Simulation summary

| formula | case | functional | remark | min. Ir-Ir bond distance [Å] | longest Ir–Ir bond [Å] | distance from surface Ir to the bonded W atom of the adsorbate [Å] |
|---|---|---|---|---|---|---|
| clean Ir(111) | surface Ir atom (bonded to 9 Ir, and to W of the adsorbate; 0.3 Å above the adsorbate-free surface's top heavy atom) beside the adsorbed product of the step WF5* → WF4* + F* (earlier: WF6 dissociates at its bond to F), adsorbed at an areal density of 0.98/nm² | r2SCAN+rVV10 | the product may have lower forms | 2.72 | 2.90 | 2.32 |